* SrScPO (Pmc21): SG4 directional harmonic mean hole mass ⟨1/mh*⟩⁻¹ 0.473 m_0, Hill shear modulus 11.81 GPa, modulus of elasticity (Hill average) 33.01 GPa, Hill-averaged Poisson ratio 0.398, longitudinal wave velocity of the polycrystalline aggregate 4.640 km s⁻¹, transverse sound velocity vt of the polycrystalline aggregate 1.912 km s⁻¹
* Ca3MgCu2 (P4/mmm), (100)-plane biaxial strain: -1%: GGA-PBEsol (remark: without LO-TO splitting) maximum zone-center phonon frequency (no LO-TO splitting) 214 1/cm
* Ca2PbTe3 (P-3m1): GGA-PBEsol minimum optical phonon frequency ω_min at the Γ point (imaginary modes negative) 51.77 1/cm, lattice thermal conductivity at 300 K, averaged over x, y and z 2.183 W/m·K, κL (⊥ c, 300 K) 2.249 W/m·K, lattice thermal conductivity κL along c at 300 K 2.051 W/m·K, Tr(κL)/3 at 300 K with zero isotopic mass variance 2.209 W/m·K, mean clamped-ion dielectric constant 9.476
* Bi2In2S5O (P1): GGA-PBEsol static dielectric constant ε0 39
* ordered CaSn0.5Ge0.5Se2 (P2/m), (001)-plane biaxial strain: -0.75%: MACE-MPA-0 (machine-learned potential) average volume per atom 26 Å3/atom
* 3R-tantalum disulfide (R3m), (0001)-plane biaxial strain: +1%: MS-PBEl density of electronic states g(E) within roughly 0.2 eV on either side of the Fermi level 0.772 states/eV per atom, average vF 2.614 10⁵ m/s
* Ba2Mg2P2O (I4/mmm): AM05 (remark: doubtful) directional harmonic mean hole mass ⟨1/mh*⟩⁻¹ 0.545 m_0
* AlB3Sb2As2 (Cm): optB86b-vdW (remark: doubtful: it includes the strain energy of another functional's geometry) ΔE_mix vs. Cm AlB3As4 and Cm AlB3Sb4 80.21 meV/atom
* Cd2WMoN4 (P-6m2): GGA-PBEsol formation energy from the elements -0.2 eV atom⁻¹
* ScTaAl4 (F-43m): optB88-vdW density of electronic states g(E) within roughly 0.2 eV on either side of the Fermi level 0.278 states/eV per atom
* BaMgAg2In (I-4m2): PET-MAD-S 1.6 (machine-learned potential) minimum optical phonon frequency ω_min at the Γ point (imaginary modes negative) 71.81 1/cm
* PtTiNb2S8 (P3m1), (0001)-plane biaxial strain: -1.2%: HSE12s+SOC density of electronic states g(E) within roughly 0.4 eV on either side of the Fermi level 0.284 states/eV per atom
* Au2Bi2O2SSe (P4mm): r²SCAN+rVV10 formation energy from the elements -0.6 eV atom⁻¹
* α-quartz germanium dioxide (P3121): M05 computed Eg^dir 6.597 eV; vs expt.: band gap = 6.6 eV (hexagonal, quartz type)
* YAlC (Cmcm): AM05 formation energy from the elements -0.4 eV atom⁻¹
* L12 Fe3Ge: N12-SX computed electronic band gap 0.0 eV
* ordered Ba0.5Ca0.5S (R-3m): r²SCAN average volume per atom 28 Å3/atom
* BaScAu2 (P4/mmm): AM05 computed electronic band gap 0.0 eV
* Sr4ZnO5 (I4): HSE density ρ 5.199 g/cm³, average distance from each atom to its closest neighbor 2.316 Å, unit-cell parameter a 7.830 Å, c 5.166 Å, average of the 6 shortest interatomic distances from the Sr site 2.546 Å
* Ti3Au (P4/mmm): WC density of electronic states g(E) within roughly 0.2 eV on either side of the Fermi level 1.046 states/eV per atom, average vF 2.000 10⁵ m/s
* LaTe2 (C2/m), +0.75% uniaxial strain along [100]: RS-DDH computed Eg^dir 1.369 eV
* AgAl (Cmme): r²SCAN (remark: doubtful) density of electronic states g(E) within roughly 0.2 eV on either side of the Fermi level 0.232 states/eV per atom
* WMo5N3 (P3m1): MACE-MPA-0 (machine-learned potential) Hill shear modulus 77.90 GPa, modulus of elasticity (Hill average) 216.5 GPa, elastic constant C11 414.9 GPa, elastic constant C12 251.2 GPa, elastic constant C13 282.9 GPa, elastic constant C33 518.5 GPa
* ZnPbSn2Te4 (P2/m): GGA-PBEsol formation energy from the elements -0.2 eV atom⁻¹
* Ti2MoAlN2 (Imm2), at 12 GPa: r²SCAN+SOC computed electronic band gap 0.0 eV
* BaHfBi2 (R-3m), (0001)-plane biaxial strain: -1%: PET-OMat-S (machine-learned potential) (remark: without LO-TO splitting) maximum zone-center phonon frequency (no LO-TO splitting) 122 1/cm
* YNi3Cu2 (P6/mmm): vdW-DF3-opt2 (remark: without LO-TO splitting) maximum zone-center phonon frequency (no LO-TO splitting) 316 1/cm
* Sc6Ir3NiPd2 (Cmmm): PET-OMat-S (machine-learned potential) transverse sound velocity vt of the polycrystalline aggregate 2.409 km s⁻¹, Debye temperature from elastic wave velocities 311.3 K
* indium phosphide (P4/nmm): HSE06+D3(BJ) minimum optical phonon frequency ω_min at the Γ point (imaginary modes negative) 79.31 1/cm
* As2SSe2 (R-3m), (0001)-plane biaxial strain: -2.25%: HSE06+D3(BJ) computed Eg^dir 0.922 eV
* Al3SbS4Se2 (Cm): GGA-PBEsol minimum optical phonon frequency ω_min at the Γ point (imaginary modes negative) 34.46 1/cm, mean clamped-ion dielectric constant 6.075, n_avg (long-wavelength limit, mean over directions) 2.465
* white phosphorus (P-1), at 0.5 GPa: HSE06+D3(BJ) computed Eg^dir 3.192 eV; vs expt.: P (fibrous red phosphorus, P-1) at ambient pressure: band gap = 1.9 eV